Within RPBE on r²SCAN geometries, tungsten impurity atoms dissolved in Al (aluminium) (space group Fm-3m, #225) (remark: the same calculation in r2SCAN missed its lab check on differences between solutes) is found to have an equilibrium E_a for diffusion via vacancies, from the ground-state site of 2.90 eV.